First-principles data

formula; symmetry; system; theory; remark; result
WSiC₂; P3m1; substitutional boron impurity at the silicon site (B_{Si}) (site 2 of 2), 1 in 8; LDA; doubtful: it includes the strain energy of another functional's geometry; energy of substitution 1.8 eV
(010) TiSi₂ surface; Immm; 5.1 Å film; PBE; -; surface energy 1.8 J/m2
(100) In₃P₂As surface; I-4m2; 8.5 Å film; PBE; -; calculated energy gap 1.0 eV
CdIn₂O₄; I4₁/amd; substitutional zirconium impurity at the indium site (Zr_{In}), 1 in 8; PBE; -; energy of substitution -4.4 eV